Simulation summary

Task: estimate the DFT (r2SCAN) result for kalsilite (KAlSiO4) in P63.
Answer: D_calc 2.61 g/cm³, decomposition energy (negative if stable) -52 meV atom⁻¹ and atomisation energy per atom 5.95 eV atom⁻¹
Experiment gives it a density of 2.61 g/cm³ (kalsilite, hexagonal, specific gravity of mineral).

Task: estimate the DFT-PBE result for CuLa₂O₂Pd in R3m, no. 160.
Answer: calculated bandgap energy 0.00 eV

Q: What does hybrid DFT (HSE06) give for Mg₂O₄Ti in R3m, no. 160?
A: The calculated minimum vertical gap between the valence and conduction bands is 4.54 eV.

Task: estimate the DFT (r2SCAN) result for Cu₃Li₂Zn in P3̄m1, no. 164.
Answer: mean atomic volume 12.2 Å3/atom

Task: estimate the phonons at Γ and the response to a field (r²SCAN) result for 3R beta-CuSCN in R3m (temperature: 300, bands: hse06, carriers: holes, doping: 19).
Answer: total (electronic + ionic) dielectric constant passed to AMSET 5.3 and effective PO phonon energy ħω_PO 17 meV

Task: estimate the r²SCAN, averaged at 300 K result for Li₅O₆Re in C2/m, no. 12.
Answer: average hole effective mass 2.81 m_0

Q: What does r²SCAN+rVV10 give for Bi₆O₂₀P₄Pb in P1̄, no. 2?
A: The D_calc is 7.55 g/cm³, the decomposition energy (negative if stable) is -24 meV atom⁻¹ and the atomisation energy per atom is 4.89 eV atom⁻¹.

Task: estimate the phonons alone in r²SCAN, at 300 K result for Al₂GaRu₂ in I4mm, no. 107.
Answer: electronic mean free path ℓ at T = 300 K calculated with r²SCAN 17.9 nm

Task: estimate the HSE06, on the structure from r²SCAN result for CaLaAlO4 in I4mm.
Answer: ε∞ (HSE06) 3.77

Task: estimate the r²SCAN with the coupling to phonons result for Ca₄H₁₂Rh₃ in Im3̄m, no. 229.
Answer: Sommerfeld constant γ from r2SCAN 6.64 mJ/(mol K²)

Task: estimate the DFT (r2SCAN) result for Ta2BSe2 in P-3m1.
Answer: charge-current spin polarization Pj (majority spin positive) 0.0 %, minimum plasma frequency over all directions 0.94 eV, max. eigenvalue of the ωp tensor 4.68 eV, resistivity scaling figure of merit ρ0 × λ 19.4 10⁻¹⁶ Ω m², ρλ along the best axis 13.2 10⁻¹⁶ Ω m² and resistivity times electron mean free path along the axis where the product is largest 310.2 10⁻¹⁶ Ω m²

Task: estimate the DFT (r2SCAN) result for BaCs₂F₄ in I4/mmm, no. 139.
Answer: high-frequency dielectric constant ε∞ 2.15